{"compound": "Ge3N4", "space_group": "I-43d", "system": "neutral Ge-site vacancy (VGe), 28-site supercell", "method": "rSCAN", "net spin magnetization integrated over the cell [Bohr magnetons]": 4, "largest local magnetic moment (spin contribution) [Bohr magnetons]": 0.558}
{"compound": "Ti2NbHfO8", "space_group": "Cmm2", "method": "DFT (PBE)", "magnetization M [Bohr magnetons per atom]": 0.1}
{"compound": "Ti", "system": "(001)-oriented film, thickness ~12 Å, Sb replacing the outermost Ti atoms", "method": "DFT-LDA", "D(E) averaged from about 0.2 eV below to about 0.2 eV above EF [states/eV per atom]": 1.070}
{"compound": "zincblende SnC", "method": "DFT-LDA", "mean atomic volume [Å³ per atom]": 15}
{"compound": "WSeTe", "space_group": "P63mc", "system": "sheet, 2 layers", "method": "HSE06 hybrid DFT", "remark": "doubtful", "valence band maximum below the vacuum level [eV]": 5.7}
{"compound": "Sn13Rh4Ca3", "space_group": "Pm-3n", "system": "substitutional Pb impurity at the Sn site (PbSn) (12-fold site), substitution level 1/26", "method": "r2SCAN meta-GGA", "substitutional energy [eV]": -0.1}
{"compound": "SnPbTe2", "space_group": "R-3m", "method": "DFT (PBEsol)", "computed largest Eg near the Fermi energy [eV]": 0.235, "computed energy gap between occupied and unoccupied states [eV]": 0.235}
{"compound": "Si2CGe", "space_group": "P3m1", "method": "DFT (PBE)", "D(E) averaged from about 0.2 eV below to about 0.2 eV above EF [states/eV per atom]": 0.236, "avg. Fermi velocity vF [10⁵ m/s]": 4.896}
{"compound": "Fe6CoPtPd2Ni2", "space_group": "Cm", "method": "DFT (PBEsol)", "mean atomic volume [Å³ per atom]": 12}
{"compound": "SnNiCu2", "space_group": "P21/m", "system": "(010) face, 4.3 Å slab", "method": "r2SCAN meta-GGA", "workfunction [eV]": 4.6}
{"compound": "CrMoC2", "space_group": "P-3m1", "system": "neutral Mo-site vacancy (VMo), supercell size: 36 atoms, reference: pure elements", "method": "PET-OMat-S (machine-learned potential)", "E_form [eV]": 4.4}
{"compound": "Sr2RuHfO6", "space_group": "I4/m", "system": "F substituting for O (4-fold site), 16.7% F", "method": "AM05", "remark": "doubtful: the average over energy may be far from the value at the Fermi level itself, and can even change the other way", "D(E) averaged from about 0.4 eV below to about 0.4 eV above EF [states/eV per atom]": 0.339, "spin polarisation in the vicinity of the Fermi level [%]": -52.85}
{"compound": "ordered Cd0.75Hg0.25Te0.75S0.25", "space_group": "Cm", "method": "SevenNet-l3i5 (machine-learned potential)", "G_VRH [GPa]": 11.70, "polycrystalline Young's modulus (Hill) [GPa]": 31.65, "max. Γ phonon freq. (computed cell) [1/cm]": 215.6, "formation energy referenced to the Cm phases of Cd3HgTe4 and Cd3HgS4 [meV atom⁻¹]": 28.52, "polycrystalline Poisson's ratio ν (Hill average)": 0.352, "longitudinal sound speed in the polycrystalline material [km/s]": 2.965}
{"compound": "AgSrSeF", "space_group": "P4/nmm", "system": "(100) face, 10.5 Å slab", "method": "HSE06@PBE", "valence band maximum below the vacuum level [eV]": 4.5}
{"compound": "K2MgCl4", "space_group": "I4/mmm", "system": "(100) surface, 4.9 Å film", "method": "DFT (PBEsol)", "conduction band minimum below the vacuum level [eV]": 1.7}
{"compound": "PbInTe2", "space_group": "R-3m", "method": "DFT (PBE)", "unit-cell parameter a [Å]": 4.511, "unit-cell edge length c [Å]": 22.59}